PdTl₂F₆ in Fm3̄m | DD-RSH-CAM | calculated bandgap: 4.79 eV
LuCuO2 in P63/mmc, -1.5% biaxial strain in the (10-10) plane | HSE06 | calculated bandgap: 3.90 eV
YSc₂InN₄ in Cmmm | HSE06 | calculated bandgap: 1.83 eV
KCu₃Se₂ in P3̄m1, using the RbCu₃Se₂ cell parameters | HSE06 | calculated bandgap: 2.66 eV
K₂PbSTe in P2₁/m, +3.6% shear, axes [100] and [010] | HSE06 | calculated bandgap: 1.66 eV
RbScSe₂ in P3̄m1, using the KScSe₂ cell parameters | HSE06 | calculated bandgap: 2.41 eV
Lu₂Ga in I4/mmm, using the Y₂Ga cell parameters | HSE06 | calculated bandgap: 0.00 eV
TiNiGe in Pnma | AM05 | calculated bandgap: 0.00 eV